Crystal  Symmetry  Theory  Remark  Result  observed
Li2MnCl5  Cm  r2SCAN+U  -  abs(C_Q) for Mn 4.62 MHz; highest Mn NQR frequency 1.23 MHz  -
tetragonal GaZn₄Cu₃La₂  P4̄m2  r²SCAN  -  volume-specific absorption cross-section σ_abs/V of a small sphere in H₂O (400–700 nm) 23 μm²/μm³; volume-specific absorption cross-section σ_abs/V of a small sphere in H₂O (700–1350 nm) 4.2 μm²/μm³  -
rhombohedral HgK₂Cs₂As₂  R3̄m  r2SCAN+rVV10 shifted to the HSE06 gap  -  RI at 589 nm (polarization ⊥ c) 2.50; n_c(589 nm) 4.01  -
triclinic PS₅Cl  P1  r2SCAN+rVV10 shifted to the HSE06 gap  -  refractive index at 589 nm in a direction 32° from the b axis 2.04; refractive index at 589 nm for light polarized at 41° to a 2.14; principal refractive index at 589 nm (axis inclined 48° to c) 2.55  -
BaCu2GeSe4  P3121  r2SCAN+rVV10  -  average Bader volume per Ba atom 26.6 Å³; average Bader volume per Cu atom 16.0 Å³; average Bader volume per Ge atom 16.1 Å³; average Bader volume per Se atom 30.3 Å³  -
tetragonal ZrMgLa₂O  P4/mmm  r²SCAN  -  abs(C_Q) for Mg 2.25 MHz; highest Mg NQR frequency 0.675 MHz; Zr-site V_zz -17.0 ×10²¹ V/m²; quadrupole asymmetry parameter for zirconium 0.00; abs(C_Q) for Zr 72.3 MHz; highest Zr NQR frequency 21.7 MHz  -
rhombohedral UPa₃K₄Te₈  R3̄m  r2SCAN+rVV10  -  electron occupation of the 3p subshell per potassium atom 6.0; barycentre of the filled part of the K 3p band referenced to the Fermi energy -15.29 eV; electron occupation of the 6d subshell per protactinium atom 2.6; electron occupation of the 5f subshell per protactinium atom 1.9; barycentre of the filled part of the Pa 5f band referenced to the Fermi energy -0.78 eV; electron occupation of the 6d subshell per uranium atom 2.2  -
tetragonal Pt₂BiLiO₄  P4/nmm  HSE  -  computed smallest valence-to-conduction band separation at the same k-point 2.05 eV; bandgap calculated with spin–orbit coupling (SOC) 1.22 eV; computed minimum direct band gap with spin-orbit coupling 1.64 eV  -
hexagonal SnNaSb  P6₃mc  r2SCAN+rVV10  -  NN Sn–Sb separation 2.88 Å; NN Na–Sb separation 3.27 Å  -
monoclinic SnOF₂  P2₁  r²SCAN  -  ratio of bulk modulus to shear modulus 1.91; longitudinal sound velocity v_L 5.05 km s⁻¹; transverse sound velocity 2.81 km s⁻¹; average sound velocity 3.12 km s⁻¹; Debye temperature 400 K; minimum lattice thermal conductivity κ_min 1.1 W/(m K)  -
MgRhGe2  Cmcm  r²SCAN  -  average net Bader charge per Mg atom 1.60 e; average net Bader charge per Rh atom -1.26 e; average net Bader charge per Ge atom -0.17 e  -
monoclinic ZnAu₂Ag₈  C2/m  r²SCAN  -  ρλ along the worst axis 11.2 ×10⁻¹⁶ Ω m²  -
tetragonal RuFeCa₂B₂  P4̄m2  r2SCAN+rVV10  -  computed energy band gap 0.00 eV  -
rhombohedral Sc₃Tl₂KF₁₂  R3̄m  r²SCAN  -  average net Bader charge per K atom 0.91 e; average net Bader charge per Tl atom 0.89 e; average net Bader charge per Sc atom 2.25 e; average net Bader charge per F atom -0.79 e  -
Ba6CmO8  Fm-3m  r²SCAN  -  computed smallest valence-to-conduction band separation at the same k-point 0.36 eV  -
triclinic Rb₂UO₂Cl₄·2H₂O  P1̄  HSE  -  computed smallest valence-to-conduction band separation at the same k-point 4.27 eV; bandgap calculated with spin–orbit coupling (SOC) 3.94 eV; computed minimum direct band gap with spin-orbit coupling 3.97 eV  -
rhombohedral NiSrBaGe  R3m  r2SCAN+rVV10  metallic, and in good metals electrons carry most of the heat  ratio of bulk modulus to shear modulus 2.76; longitudinal sound velocity v_L 2.68 km s⁻¹; transverse sound velocity 1.33 km s⁻¹; average sound velocity 1.49 km s⁻¹; Debye temperature 138 K; minimum lattice thermal conductivity κ_min 0.29 W/(m K)  -
CdPdH2F8  C2/m  r2SCAN+rVV10  -  E(VB) − E(VB−1) 0.36 eV  -
hexagonal CuGdSi  P6₃/mmc  r²SCAN  -  net spin moment 2.40 Bohr magnetons per atom  CuGdSi (AlB2 type, P6/mmm): saturation moment per atom = 2.3 μB
tetragonal InZn₃Pd₄La₂  P4̄m2  r²SCAN  -  average Bader volume per La atom 22.5 Å³; average Bader volume per Pd atom 22.3 Å³; average Bader volume per Zn atom 15.4 Å³; average Bader volume per In atom 20.5 Å³  -
ZrTiRh2  Cmcm  r²SCAN  -  Zr-site V_zz 3.17 ×10²¹ V/m²; quadrupole asymmetry parameter for zirconium 0.59; abs(C_Q) for Zr 13.5 MHz; highest Zr NQR frequency 3.82 MHz; Ti-site V_zz 1.86 ×10²¹ V/m²; quadrupole asymmetry parameter for titanium 0.13  -
monoclinic BiPd₂Ca₈  C2/m  r²SCAN  -  L* (CIELAB colour) 75; a* 7; CIELAB yellow-blue coordinate b* 7; metric chroma C*_ab 9  -
hexagonal Au₃La₂As₃  P6₃/mcm  r2SCAN+rVV10  -  average Bader volume per La atom 21.4 Å³; average Bader volume per Au atom 27.2 Å³; average Bader volume per As atom 26.2 Å³  -
hexagonal InRhZr  P6̄2m  r²SCAN  -  unscreened Drude plasma energy 2.56 eV; minimum Drude plasma frequency over polarization directions 2.07 eV; lowest bulk plasmon energy 13.51 eV; solar absorptance α_s (opaque) 47 %; visible light transmittance of a 10 nm film 17 %; hyperbolic bandwidth 0.00 eV  -
BaHAsO4·H2O  Pbca  r²SCAN  -  abs(C_Q) for As 77.4 MHz; highest As NQR frequency 38.7 MHz  -
rhombohedral InScF₆  R3̄  r2SCAN shifted to the HSE06 gap  -  refractive index in the long-wavelength limit 1.45; electronic dielectric constant 2.09; 589 nm refractive index 1.46; long-wavelength birefringence 0.003; birefringence at a wavelength of 589 nm 0.003; Abbe number (ν_d) 77  -
rhombohedral SrThC₃N₆  R3  r²SCAN  -  average Bader volume per Sr atom 19.4 Å³; average Bader volume per Th atom 20.5 Å³; average Bader volume per C atom 7.0 Å³; average Bader volume per N atom 20.3 Å³  -
trigonal VNbTaO₆  P3̄1c  r2SCAN+U  -  VB1–VB2 splitting in the spin channel of the VBM 0.00 eV  -
rhombohedral NdRbSeS  R3m  r2SCAN+rVV10  -  formation energy from the elements -2.07 eV/atom  -
hexagonal MnNbB  P6̄2m  r²SCAN  -  average Bader volume per Nb atom 11.9 Å³; average Bader volume per Mn atom 10.8 Å³; average Bader volume per B atom 10.3 Å³  -
LiBiB2O5  C2/c  r²SCAN  -  hole effective mass along a direction 6° from [101] 2.0 m_e; m_h* (∥ b) 4.8 m_e; hole effective mass along a direction 4° from [101̄] 5.6 m_e  -
monoclinic ordered Sr₀.₅Ca₀.₅LaTe₂  P2/m  r2SCAN+rVV10  -  average Bader volume per Sr atom 19.8 Å³; average Bader volume per Ca atom 15.2 Å³; average Bader volume per La atom 25.1 Å³; average Bader volume per Te atom 46.5 Å³  -